First-principles data

Formula	Functional	Remark	Reaction enthalpy at 298 K [kJ/mol]	Reaction entropy at 298 K and 1 bar [J/(mol K)]
gas-phase reaction CoCl2 + SiH4 → CoHCl + SiH3Cl	PBE0-D3(BJ)	not checked against measurements	70.4	18